CuTiO3 (P-1), F substituting for O (site 3 of 3), 1 in 18 | DFT (LDA) (remark: doubtful) | total spin moment ms of the cell 0.000 Bohr magnetons | max. atomic spin moment ms 0.000 Bohr magnetons
orthorhombic In3GaP3Sb (Amm2, orthorhombic), neutral P-on-Ga antisite, cell size N_atoms = 32 | hybrid DFT (HSE06) (remark: doubtful) | total spin moment ms of the cell 0.500 Bohr magnetons | max. atomic spin moment ms 0.105 Bohr magnetons
Ba2MgUO6 (Fm-3m), In substituting for Mg, 1 in 4 | optB86b-vdW+U | total spin moment ms of the cell 0.997 Bohr magnetons | max. atomic spin moment ms 1.079 Bohr magnetons
rhombohedral RbScIn2Cl6 (R3, rhombohedral), neutral Rb vacancy defect, cell size N_atoms = 40 | MN15 | total spin moment ms of the cell 1 Bohr magnetons | max. atomic spin moment ms 0.534 Bohr magnetons
CaMoO4 (C2/c), Ge substituting for Mo, 1 in 4 | r2SCAN+rVV10 | total spin moment ms of the cell 2 Bohr magnetons | max. atomic spin moment ms 0.638 Bohr magnetons
zinc-blende cadmium telluride, substitutional Ni on the Cd site, substitution level 1/16 | DFT (PBEsol) (remark: doubtful: the cell isn't fully relaxed) | total spin moment ms of the cell 0.248 Bohr magnetons | max. atomic spin moment ms 0.145 Bohr magnetons
tetragonal barium molybdate, substitutional Zr on the Mo site, substitution level 1/4 | DFT (PBEsol) | total spin moment ms of the cell 2 Bohr magnetons | max. atomic spin moment ms 0.377 Bohr magnetons
InGaZnO4 (R3m), Cr substituting for In, 1 in 4 | optPBE-vdW | total spin moment ms of the cell 3 Bohr magnetons | max. atomic spin moment ms 2.841 Bohr magnetons
triclinic Ga8TeSe5S2 (P1, triclinic), substitutional Ge on the Ga site (site 6 of 8), substitution level 1/16 | rVV10 (remark: doubtful: the moment doesn't fit the electron count, so bands are partly filled on this k-mesh) | total spin moment ms of the cell 0.555 Bohr magnetons | max. atomic spin moment ms 0.079 Bohr magnetons
GeO2 (I4/m), V substituting for Ge, 8.33% V | r2SCAN+D3(BJ) | total spin moment ms of the cell 1 Bohr magnetons | max. atomic spin moment ms 0.841 Bohr magnetons
rhombohedral InAl3P3Sb (R3m, rhombohedral), substitutional Mg on the Al site (next to 4 P), substitution level 1/12 | DFT (r2SCAN) (remark: doubtful: the moment doesn't fit the electron count, so bands are partly filled on this k-mesh) | total spin moment ms of the cell 0.556 Bohr magnetons | max. atomic spin moment ms 0.068 Bohr magnetons
orthorhombic Ba2In2O5 (barium indate) (Pmm2, orthorhombic), neutral In vacancy defect (4-fold site), cell size N_atoms = 36 | PBEsol+D3(BJ) (remark: doubtful) | total spin moment ms of the cell 2.982 Bohr magnetons